First-principles data

We ran r2SCAN meta-GGA on Tl<sub>2</sub>PdF<sub>3</sub>I (No. 38) (remark: doubtful) and found that its hole mass (harmonic mean over directions) is 0.845 m_e.
When TlAgSe (No. 129) is calculated with BEEF-vdW, the hole mass (harmonic mean over directions) is 0.693 m_e, the shear modulus (Hill average) is 4.51 GPa, the Young's modulus (Hill average) is 12.69 GPa, the elastic constant C11 is 40.57 GPa and the elastic constant C12 is 13.14 GPa.
We ran EV93 on Y2Bi4O9 (C2/m) (remark: doubtful) and found that its hole mass (harmonic mean over directions) is 2.623 m_e.
We ran r2SCAN meta-GGA on NaC2N3 (Pnma) (on the lattice of AgC2N3) (remark: doubtful) and found that its hole mass (harmonic mean over directions) is 2.939 m_e.
When ordered BaZr<sub>0.5</sub>Ti<sub>0.5</sub>O<sub>3</sub> (No. 123) is calculated with DFT (PBEsol) (remark: doubtful), the hole mass (harmonic mean over directions) is 1.245 m_e.
We ran OFR2 on C15H7Cl2N4O2 (P21/c) (at 2 GPa) and found that its hole mass (harmonic mean over directions) is 0.845 m_e.
When Sn<sub>3</sub>S<sub>5</sub>Te (No. 157) is calculated with rev-vdW-DF2 (remark: doubtful), the hole mass (harmonic mean over directions) is 1.006 m_e.
When Rb<sub>2</sub>Se<sub>5</sub> (No. 12) is calculated with WC, the hole mass (harmonic mean over directions) is 0.470 m_e.
We ran HSE06 hybrid DFT on CuAgGa<sub>2</sub>S<sub>3</sub>Te (No. 8) (remark: doubtful) and found that its hole mass (harmonic mean over directions) is 0.428 m_e.
We ran r2SCAN meta-GGA on CaPdO3 (P63mc) and found that its hole mass (harmonic mean over directions) is 2.061 m_e.
When C<sub>24</sub>H<sub>20</sub>Si (No. 114) is calculated with r²SCAN+D3(BJ), the hole mass (harmonic mean over directions) is 2.661 m_e.
We ran HSE06 hybrid DFT on Li4HF3 (Pm-3m) (remark: doubtful: the differences between the cells may be largely numerical noise or rounding) and found that its hole mass (harmonic mean over directions) is 2.102 m_e.
When Al<sub>3</sub>ScO<sub>6</sub> (No. 148) is calculated with r2SCAN meta-GGA (remark: doubtful), the hole mass (harmonic mean over directions) is 3.515 m_e.
When scheelite-type scandium orthovanadate is calculated with SCAN (remark: doubtful), the hole mass (harmonic mean over directions) is 1.843 m_e.
We ran DFT (PBEsol) on CdSiN<sub>2</sub> (No. 122) and found that its hole mass (harmonic mean over directions) is 0.990 m_e.
We ran r²SCAN+SOC on PbSnMgSe3 (I4mm) and found that its hole mass (harmonic mean over directions) is 0.161 m_e.